Within r²SCAN ΔSCF on r²SCAN+rVV10 geometries, a C atom (in C2H6N; bonded to 3 H and N; one of 2 alike) of the adsorbed product of the step Zr(NMe2)4 → Zr(NMe2)3* + NMe2* on clean m-HfO2(-111) (coverage 0.76 per nm²) (remark: not checked against measurements; the product may have lower forms) is found to have a core-level C 1s binding-energy shift (relative to C bonded to 3 H and N in gaseous Zr(NMe2)4, a mean over 8 such atoms) of -1.00 eV, an initial-state part of the C 1s shift (relative to C bonded to 3 H and N in gaseous Zr(NMe2)4, a mean over 8 such atoms) of 0.07 eV and a final-state (screening) part of the C 1s shift (relative to C bonded to 3 H and N in gaseous Zr(NMe2)4, a mean over 8 such atoms) of -1.07 eV.
Within HSE06 ΔSCF on r²SCAN+rVV10 geometries, a C atom (in C2H3O2; bonded to 2 O and C) of reacted acetic acid (split into C2H3O2 (on Ti) and H (on O)) on pristine rutile TiO2(110) (coverage 0.87 per nm²) (remark: not checked against measurements; other products may be lower; less sure, as electrons probably drifted into a level that the hole pulls down) is found to have a core-level C 1s binding-energy shift (relative to C bonded to 2 O and C in gaseous AcOH) of -0.53 eV.
A C atom (bonded to H and 2 C; C-C 1.39 to 1.41 Å; one of 2 alike) of adsorbed HfCp(NMe2)3 (with a ligand detached from its metal) on bare AlN(10-10) surface (coverage 0.59 per nm²) was studied in HSE06 ΔSCF on r²SCAN+rVV10 geometries (remark: not checked against measurements; partly dissociated, with a bond stretched by over 18%; at best metastable, as a reacted form is lower), where its core-level C 1s binding-energy shift (relative to C bonded to H, 2 C and Hf in gaseous HfCp(NMe2)3) equals -0.62 eV.
A C atom (in C4H12NSi; bonded to 2 H, N and C; one of 2 alike) of the adsorbed product of the step Ge-H* + SiH2(NEt2)2 → Ge-SiH2(NEt2)* + HNEt2 on H-terminated Ge(100)-(2×1) (one H per dimer atom) (coverage 0.78 per nm²) was studied in HSE06 ΔSCF on r²SCAN+rVV10 geometries (remark: not checked against measurements; the product may have lower forms), where its core-level C 1s binding-energy shift (relative to C bonded to 2 H, N and C in gaseous SiH2(NEt2)2) equals -0.66 eV.
Within r²SCAN ΔSCF on r²SCAN+rVV10 geometries, a C atom (in C2H5N; bonded to 3 H and N) of the adsorbed product of the step NMe2* → MeN=CH2* + H* (earlier: NMe2 is adsorbed alone) on bare Rh(111) (coverage 1.01 per nm²) (remark: not checked against measurements; the product may have lower forms) is found to have a core-level C 1s binding-energy shift (relative to C bonded to 3 H and N in gaseous HNMe2, after adding the adsorbate-free surface's work function) of -1.26 eV, an initial-state part of the C 1s shift (relative to C bonded to 3 H and N in gaseous HNMe2, after adding the adsorbate-free surface's work function) of 1.51 eV and a final-state (screening) part of the C 1s shift (relative to C bonded to 3 H and N in gaseous HNMe2, after adding the adsorbate-free surface's work function) of -2.77 eV.
Within HSE06 ΔSCF, a C atom (bonded to 4 Si at 1.81 to 1.91 Å; bonded to the added Si; 2.3 Å into the 4H-SiC from the interface) at Si on C's site (charge +2; 2.6 Å into the 4H-SiC from the interface) in a stack of SiO2/4H-SiC(11-20) interface (remark: atoms' shifts narrowly missed their lab check; one small model of the interface; includes a wider rearrangement of the stack; atoms move off their sites; not converged with the cell's size) is found to have a core-level C 1s binding-energy shift (relative to the mean line inside the 4H-SiC without the defect) of 0.81 eV.
A C atom (bonded to H, C and 2 Co, and to Al of the surface) of intact adsorbed dicobalt hexacarbonyl tert-butylacetylene on bare α-Al2O3(0001) (coverage 0.73 per nm²) was studied in PBEsol ΔSCF on r²SCAN+rVV10 geometries (remark: not checked against measurements; a bond of the surface opens), where its core-level C 1s binding-energy shift (relative to C bonded to H, C and 2 Co in gaseous CCTBA) equals 0.01 eV.
Within HSE06 ΔSCF on r²SCAN+rVV10 geometries, a C atom (in C2H5S; bonded to 2 H, C and S) of reacted EtSH (split into C2H5S (on Zn) and H2O (with OH from the slab, with no bond to the surface)) on hydroxylated wurtzite ZnO(10-10) slab with surface densities of 3.0 terminal OH, 3.0 bridging OH and 3.0 H2O per nm² (coverage 0.75 per nm²) (remark: not checked against measurements; other products may be lower) is found to have a core-level C 1s binding-energy shift (relative to C bonded to 2 H, C and S in gaseous EtSH) of -1.80 eV.
A C atom (in a molecule with no bond to the surface; bonded to 3 H and Si; one of 2 alike) of intact adsorbed SiMe2Cl2 on amorphous SiO2 with a surface OH density of 4.1 nm⁻² (coverage 0.69 per nm²) was studied in HSE06 ΔSCF on r²SCAN+rVV10 geometries (remark: not checked against measurements; one small patch, and a learned potential made the glass; the surface is metastable, as it has a lower form), where its core-level C 1s binding-energy shift (relative to C bonded to 3 H and Si in gaseous SiMe2Cl2) equals -0.60 eV.
Within r²SCAN ΔSCF on r²SCAN+rVV10 geometries, a C atom (bonded to O and 2 C, and to W of the surface; one of 2 alike) of intact adsorbed hexafluoroacetylacetone (enol) on bare W(110) (coverage 0.88 per nm²) (remark: not checked against measurements) is found to have a core-level C 1s binding-energy shift (relative to C bonded to O and 2 C in gaseous Hhfac, a mean over 2 such atoms, after adding the adsorbate-free surface's work function) of -3.89 eV, an initial-state part of the C 1s shift (relative to C bonded to O and 2 C in gaseous Hhfac, a mean over 2 such atoms, after adding the adsorbate-free surface's work function) of -0.85 eV and a final-state (screening) part of the C 1s shift (relative to C bonded to O and 2 C in gaseous Hhfac, a mean over 2 such atoms, after adding the adsorbate-free surface's work function) of -3.04 eV.
A C atom (bonded to 3 H and C; C-C 1.53 Å; one of 3 alike) of intact adsorbed SiH3(NiPr2) on bare GaN(10-10) surface (coverage 1.01 per nm²) was studied in r²SCAN ΔSCF on r²SCAN+rVV10 geometries (remark: not checked against measurements; at best metastable, as a reacted form is lower), where its core-level C 1s binding-energy shift (relative to C bonded to 3 H and C in gaseous SiH3(NiPr2)) equals 0.24 eV, its initial-state part of the C 1s shift (relative to C bonded to 3 H and C in gaseous SiH3(NiPr2)) equals 1.42 eV and its final-state (screening) part of the C 1s shift (relative to C bonded to 3 H and C in gaseous SiH3(NiPr2)) equals -1.18 eV.
Within PBEsol ΔSCF on r²SCAN+rVV10 geometries, a C atom (in C14H17Ru; bonded to C and Ru, and to 3 Ir of the surface) of reacted Ru(EtCp)2 (split into C14H17Ru (on Ir) and H (on Ir)) on bare Ir(111) surface (coverage 0.98 per nm²) (remark: not checked against measurements; other products may be lower) is found to have a core-level C 1s binding-energy shift (relative to C bonded to H, 2 C and Ru in gaseous Ru(EtCp)2, the higher in binding energy of 2 such, after adding the adsorbate-free surface's work function) of 0.09 eV.
Within PBEsol ΔSCF on r²SCAN+rVV10 geometries, a C atom (bonded to 4 Cl) of intact adsorbed CCl4 on bare Cu(111) (coverage 1.14 per nm²) (remark: not checked against measurements; at best metastable, as a reacted form is lower) is found to have a core-level C 1s binding-energy shift (relative to C bonded to 4 Cl in gaseous CCl4, after adding the adsorbate-free surface's work function) of -3.14 eV.
Within PBEsol ΔSCF on r²SCAN+rVV10 geometries, a C atom (in C2H6In; bonded to 3 H and In; one of 2 alike) of the adsorbed product of the step N-H* + InMe3 → N-InMe2* + CH4 on Si(100)-(2×1) with every dimer capped by one NH2 and one H, the NH2 groups aligned on one side of the row (coverage 0.85 per nm²) (remark: not checked against measurements; the product may have lower forms) is found to have a core-level C 1s binding-energy shift (relative to C bonded to 3 H and In in gaseous InMe3) of -1.44 eV.
A C atom (bonded to O and Ru, and to 3 Co of the surface; one of 2 alike) of intact adsorbed tricarbonyl(1,3-cyclohexadiene)ruthenium on bare Co(0001) (coverage 1.19 per nm²) was studied in PBEsol ΔSCF on r²SCAN+rVV10 geometries (remark: not checked against measurements), where its core-level C 1s binding-energy shift (relative to C bonded to O and Ru in gaseous Ru(chd)(CO)3, after adding the adsorbate-free surface's work function) equals -2.47 eV.
Within PBEsol ΔSCF on r²SCAN+rVV10 geometries, a C atom (bonded to H and 2 C; one of 2 alike) of intact adsorbed pyrrole on hydroxylated (-111) face of monoclinic-phase ZrO2 bearing 4.5 bridging OH groups per square nanometer (coverage 0.75 per nm²) (remark: not checked against measurements) is found to have a core-level C 1s binding-energy shift (relative to C bonded to H and 2 C in gaseous pyrrole) of -0.82 eV.
Within HSE06 ΔSCF on r²SCAN+rVV10 geometries, a C atom (bonded to 2 H, O and C; one of 4 alike) of intact adsorbed Si(OEt)4 on bare MgO(100) surface (coverage 0.71 per nm²) (remark: not checked against measurements) is found to have a core-level C 1s binding-energy shift (relative to C bonded to 2 H, O and C in gaseous Si(OEt)4) of -1.04 eV.
Within HSE06 ΔSCF on r²SCAN+rVV10 geometries, a C atom (in C9H21O3Ti; bonded to H, O and 2 C; one of 3 alike) of the adsorbed product of the step O-H* + Ti(OiPr)4 → O-Ti(OiPr)3* + iPrOH on amorphous Ta2O5 with 4.7 OH per nm² (coverage 0.79 per nm²) (remark: not checked against measurements; one small patch, and a learned potential made the glass; the surface is metastable, as it has a lower form; the product may have lower forms) is found to have a core-level C 1s binding-energy shift (relative to C bonded to H, O and 2 C in gaseous Ti(OiPr)4) of -0.77 eV.
A C atom (bonded to H and 2 C, and to Mo of the surface; C-C 1.47 Å, C-surface Mo 2.25 Å; one of 2 alike) of intact adsorbed (benzene)(1,3-cyclohexadiene)ruthenium on bare Mo(110) (coverage 0.89 per nm²) was studied in r²SCAN ΔSCF on r²SCAN+rVV10 geometries (remark: not checked against measurements; partly dissociated, with a bond stretched by over 18%), where its core-level C 1s binding-energy shift (relative to C bonded to H, 2 C and Ru in gaseous Ru(C6H6)(chd), a mean over 6 such atoms, after adding the adsorbate-free surface's work function) equals -1.93 eV, its initial-state part of the C 1s shift (relative to C bonded to H, 2 C and Ru in gaseous Ru(C6H6)(chd), a mean over 6 such atoms, after adding the adsorbate-free surface's work function) equals 0.51 eV and its final-state (screening) part of the C 1s shift (relative to C bonded to H, 2 C and Ru in gaseous Ru(C6H6)(chd), a mean over 6 such atoms, after adding the adsorbate-free surface's work function) equals -2.44 eV.
Within PBEsol ΔSCF on r²SCAN+rVV10 geometries, a C atom (in C6H14N; bonded to H, N and 2 C; one of 2 alike) of the adsorbed product of the step SiH3* → SiH2* + H* (earlier: SiH3(NiPr2) dissociates at its bond to NiPr2) on bare TiN(100) (coverage 0.86 per nm²) (remark: not checked against measurements; the product may have lower forms; the hole is probably overscreened in this small cell) is found to have a core-level C 1s binding-energy shift (relative to C bonded to H, N and 2 C in gaseous SiH3(NiPr2), after adding the adsorbate-free surface's work function) of -2.31 eV.
The Mg–O complex (Mg_Si–O_i) in 4H-silicon carbide (4H polytype, charge -2, on the Si site with 4 C at 1.88 to 1.89 Å and the C site with 4 Si at 1.88 to 1.90 Å, atom: C with 1 O at 1.42 Å, 2 Si at 1.76 Å and 1 Mg at 2.18 Å, 1.4 Å from the defect) was studied in r²SCAN ΔSCF (remark: such values missed their lab check), where its core-level C 1s binding-energy shift (relative to the same site in the perfect crystal) equals -1.12 eV, its core-level C 1s binding-energy shift (relative to the mean over C's sites in the perfect crystal) equals -1.15 eV, its initial-state part of the C 1s shift (relative to the same site in the perfect crystal) equals -1.20 eV and its final-state (screening) part of the C 1s shift (relative to the same site in the perfect crystal) equals 0.08 eV.
A C atom (bonded to 3 H and N; C-N 1.45 Å; one of 8 alike) of intact adsorbed Ta(NMe2)5 on clean NiSi(010) surface (indexed in Pnma with b as the shortest axis) (coverage 0.44 per nm²) was studied in r²SCAN ΔSCF on r²SCAN+rVV10 geometries (remark: not checked against measurements; the thin slab distorts; the surface is metastable, as it has a lower form; at best metastable, as a reacted form is lower; the hole is probably overscreened in this small cell; a charge-transfer final state, so the main line may lie higher), where its core-level C 1s binding-energy shift (relative to C bonded to 3 H and N in gaseous Ta(NMe2)5, after adding the adsorbate-free surface's work function) equals 0.93 eV and its final-state (screening) part of the C 1s shift (relative to C bonded to 3 H and N in gaseous Ta(NMe2)5, after adding the adsorbate-free surface's work function) equals -1.22 eV.
Within PBEsol ΔSCF on r²SCAN+rVV10 geometries, a C atom (bonded to 3 H and N; one of 4 alike) of intact adsorbed SiMe2(NMe2)2 on bare Cu2O(111) (coverage 0.81 per nm²) (remark: not checked against measurements; another termination may be more stable; the surface is metastable, as it has a lower form) is found to have a core-level C 1s binding-energy shift (relative to C bonded to 3 H and N in gaseous SiMe2(NMe2)2) of -0.24 eV.
Within HSE06 ΔSCF on r²SCAN+rVV10 geometries, a C atom (in C12H33HfN4; bonded to 2 H, N and C; one of 4 alike) of reacted Hf(NEtMe)4 (turned into C12H33HfN4 (with H from the slab, on O)) on β-Si3N4(0001) with 6.0 OH and 6.0 NH per nm² (coverage 0.67 per nm²) (remark: not checked against measurements; the surface is metastable, as it has a lower form; other products may be lower) is found to have a core-level C 1s binding-energy shift (relative to C bonded to 2 H, N and C in gaseous Hf(NEtMe)4) of 0.17 eV.